α-quartz SiO2(0001) with a geminal silanol density of 9.7 nm⁻², band of the antisymmetric C-H stretch of CH3 bonded to Si (6 modes per cell) at the reacting site after the step O-H* + SiMe3(NMe2) → O-SiMe3* + HNMe2, 1.4 nm² cell | r2SCAN+rVV10 (remark: the product may have lower forms) | avg. bond length (stretching bonds): 1.094 Å | Cartesian force constant of the bonded pair projected onto the bond axis: 30.1 eV/Å²
(0001)-oriented β-Si3N4 with 6.0 NH2 and 6.0 NH surface species per nm², band of the Si-N stretch of NH2 bonded to Si (2 modes per cell) at the reacting site before the step N-H* + SiH3(NiPr2) → N-SiH3* + HNiPr2, 1.5 nm² cell | r2SCAN+rVV10 | avg. bond length (stretching bonds): 1.728 Å | Cartesian force constant of the bonded pair projected onto the bond axis: 20.2 eV/Å²
ZnS(110) (B3 structure) with a partially dissociated H2S layer (1:1 with surface Zn, one-third present as SH + H), band of the antisymmetric S-H stretch of hydrogen-bonded SH2 bonded to Zn (one mode per cell) at the reacting site after the step S-H* + MoO2Cl2 → S-MoO2Cl* + HCl, 1.2 nm² cell | r2SCAN+rVV10 (remark: the product may have lower forms) | avg. bond length (stretching bonds): 1.368 Å | Cartesian force constant of the bonded pair projected onto the bond axis: 19.8 eV/Å² | H···S hydrogen-bond length: 2.30 Å
2×1-reconstructed (100) face of germanium with each row consisting of identically oriented SH–Ge–Ge–H dimers, band of the Ge-S stretch of SH bonded to Ge (2 modes per cell) at the reacting site before the step S-H* + HfCl4 → S-HfCl3* + HCl, 1.3 nm² cell | r2SCAN+rVV10 | avg. bond length (stretching bonds): 2.252 Å | Cartesian force constant of the bonded pair projected onto the bond axis: 9.9 eV/Å²
amorphous InGaZnO4 with 6.9 OH per nm², band of the O-H stretch of hydrogen-bonded OH bonded to Al and In (one mode per cell) at the reacting site before the step O-H* + O-AlCl2* → (O)2AlCl* + HCl (earlier: AlCl3 monomer binds at O-H and loses Cl as HCl), 1.2 nm² cell | r2SCAN+rVV10 (remark: one small patch, and a learned potential made the glass; other bonds also changed, which the equation doesn't show) | avg. bond length (stretching bonds): 0.999 Å | Cartesian force constant of the bonded pair projected onto the bond axis: 32.6 eV/Å² | H···O hydrogen-bond length: 1.63 Å
hydroxylated α-Al2O3(0001), with 15.3 bridging OH per nm², band of the Al-O stretch of OH bonded to two Al (the higher in wavenumber of 2 such; one mode per cell) at the reacting site after the step O-SiMe3* + TiCl4 → O-TiCl3* + SiMe3Cl (earlier: SiMe3(NMe2) binds at O-H and loses NMe2 as HNMe2), 1.4 nm² cell | r2SCAN+rVV10 (remark: the product may have lower forms) | avg. bond length (stretching bonds): 1.799 Å | Cartesian force constant of the bonded pair projected onto the bond axis: 12.0 eV/Å²
clean (001) surface of Si0.75Ge0.25, 2×1-reconstructed, band of the Si-H stretch of SiH bonded to three Si (one mode per cell) at the reacting site after the step AsH3(g) → AsH2* + H* (at the two atoms of one dimer (bare Si and bare Si)), 2.4 nm² cell | rev-vdW-DF2 (remark: the product may have lower forms) | avg. bond length (stretching bonds): 1.505 Å
otherwise H-passivated (110) surface of Si, band of the Si-H stretch of SiH3 bonded to Si (the higher in wavenumber of 2 such; one mode per cell) at the reacting site after the step SiH3CH3(g) → SiH3* + CH3* (at two bonded surface atoms (bare Si and bare Si)), 1.3 nm² cell | r2SCAN+rVV10 (remark: the product may have lower forms) | avg. bond length (stretching bonds): 1.480 Å | Cartesian force constant of the bonded pair projected onto the bond axis: 17.0 eV/Å²
4H-SiC(0001), with one OH on each top Si atom, band of the Si-O stretch of OH bonded to Si (mixed with the motion of the slab's own bonds; bend of OH bonded to Si; 7 modes per cell) at the reacting site after the step O-H* + MoO2Cl2 → O-MoO2Cl* + HCl, 1.0 nm² cell | rev-vdW-DF2 (remark: an idealized termination; the product may have lower forms) | avg. bond length (stretching bonds): 1.665 Å
clean Si0.25Ge0.75(001)-2×1, band of the Si-Si stretch of SiH bonded to two Cl and Si (mixed with the symmetric Si-Cl stretch of Cl bonded to Si; motion of the slab's own bonds; one mode per cell) at the reacting site after the step SiH2Cl2(g) → SiHCl2* + H* (at the two atoms of one dimer (bare Si and bare Si)), 2.5 nm² cell | PBEsol (remark: the product may have lower forms) | avg. bond length (stretching bonds): 2.326 Å
OH-terminated monoclinic ZrO2(-111) (4.5 bridging OH nm⁻²), band of the Hf-O stretch of O bonded to Hf and two Zr (one mode per cell) at the reacting site after the step O-H* + HfCl4 → O-HfCl3* + HCl, 1.3 nm² cell | r2SCAN+rVV10 (remark: the product may have lower forms) | avg. bond length (stretching bonds): 2.008 Å | Cartesian force constant of the bonded pair projected onto the bond axis: 10.6 eV/Å² | participation of the named motion in the band: 43 %
uncovered (111) face of rhodium, band of the symmetric Rh-N stretch of NH bonded to N and two Rh (mixed with the skeletal bend at NH bonded to N and two Rh; skeletal bend at Rh bonded to N and 9 Rh; one mode per cell) at the reacting site after the step N2H4 → NHNH2* + H* (N2H4 dissociates at a bond to H), 1.0 nm² cell | rev-vdW-DF2 (remark: the product may have lower forms) | avg. bond length (stretching bonds): 2.071 Å
Si0.5Ge0.5(100) with every dimer's Si capped by OH and its Ge by H, the OH groups on alternate sides of the row, band of the Si-O stretch of OH bonded to Si (mixed with the bend of OH bonded to Si; motion of the slab's own bonds; the higher in wavenumber of 2 such; one mode per cell) at the reacting site before the step O-H* + Hf(NMe2)4 → O-Hf(NMe2)3* + HNMe2, 1.2 nm² cell | r2SCAN+rVV10 (remark: one random arrangement of the alloy) | avg. bond length (stretching bonds): 1.659 Å | Cartesian force constant of the bonded pair projected onto the bond axis: 24.4 eV/Å² | participation of the named motion in the band: 47 %
uncovered (0001) face of ruthenium, band of the symmetric C-H stretch of CH3 bonded to three Ru (one mode per cell) at the reacting site after the step InMe3 → InMe2* + Me*, 1.0 nm² cell | rev-vdW-DF2 (remark: the product may have lower forms) | avg. bond length (stretching bonds): 1.126 Å
bare Mo(110), band of the antisymmetric C-H stretch of CH2 bonded to C and three Mo (one mode per cell) at the reacting site before the step Et* + H* → C2H6 (earlier: C2H6 dissociates at a bond to H), 1.1 nm² cell | rev-vdW-DF2 | avg. bond length (stretching bonds): 1.135 Å